{"compound": "cubic SrF2", "system": "biaxially strained by -1.6% in the (110) plane", "method": "GGA-PBE", "electron effective mass m* [mₑ]": 0.51}
{"compound": "SrCdS2O8", "space_group": "Amm2", "method": "mBJ", "electron effective mass m* [mₑ]": 0.67}
{"compound": "SiP2O7", "space_group": "P63/m", "method": "LDA", "electron effective mass m* [mₑ]": 0.70}
{"compound": "Cd2SnGeO6", "space_group": "R3", "system": "biaxially strained by +0.8% in the (0001) plane", "method": "LDA", "electron effective mass m* [mₑ]": 0.14}
{"compound": "Sr2AlSbO6", "space_group": "Fm-3m", "system": "+2.25% uniaxial strain along [110], other dimensions held", "method": "PBE+D4", "electron effective mass m* [mₑ]": 0.24}
{"compound": "Ta2NbPO10", "space_group": "Pm", "method": "GGA-PBE", "remark": "doubtful", "electron effective mass m* [mₑ]": 0.91}
{"compound": "SnGe3SSe3", "space_group": "Pm", "method": "LDA", "electron effective mass m* [mₑ]": 0.18}
{"compound": "Sc2AlBiO6", "space_group": "R3", "method": "GGA-PBE", "electron effective mass m* [mₑ]": 0.89}
{"compound": "In2Al8P5Sb5", "space_group": "Cm", "system": "+4.5% strain along [010], no Poisson relaxation", "method": "r²SCAN", "electron effective mass m* [mₑ]": 0.43}
{"compound": "ordered GaSe0.75S0.25", "space_group": "P3m1", "method": "LDA", "electron effective mass m* [mₑ]": 0.14}
{"compound": "NaCrSe2", "space_group": "R-3m", "method": "GGA-PBEsol", "electron effective mass m* [mₑ]": 0.37}
{"compound": "ScAlO3", "space_group": "R3c", "method": "r²SCAN", "remark": "doubtful", "electron effective mass m* [mₑ]": 2.77}
{"compound": "AlGaN2", "space_group": "P3m1", "system": "-1.5% uniaxial strain along [1-100]", "method": "optB86b-vdW", "electron effective mass m* [mₑ]": 0.24}
{"compound": "WMoS2Te2", "space_group": "Cm", "method": "r2SCAN+D3(BJ)", "electron effective mass m* [mₑ]": 0.56}
{"compound": "BaSnO2", "space_group": "P4/nmm", "method": "rev-vdW-DF2", "electron effective mass m* [mₑ]": 0.87}
{"compound": "Zn3CdSn2O8", "space_group": "Pm", "system": "-1.2% [001] uniaxial strain", "method": "GGA-PBEsol", "electron effective mass m* [mₑ]": 0.16}